diffusion of the Co vacancy along the Σ9 (221)[1-10] symmetric tilt grain boundary in fluorite CoSi2 was studied in DFT-r2SCAN (remark: not checked against measurements), where its segregation energy referenced to the identical defect in bulk CoSi2 (negative values favor segregation) equals -0.75 eV.